Simulation summary

Tm2CS in R-3m
functional: HSE06
remark: 4f levels left out
computed least direct gap: 0.69 eV

AuCa2O2Cl in R-3m
functional: HSE06
computed least direct gap: 4.03 eV
computed band gap with spin-orbit coupling: 3.71 eV

silver bismuth sulfide in P6_3mc
functional: r2SCAN
computed least direct gap: 1.21 eV

Ga2InLi3O6 in C2/m
functional: HSE06
computed least direct gap: 5.26 eV
computed band gap with spin-orbit coupling: 5.11 eV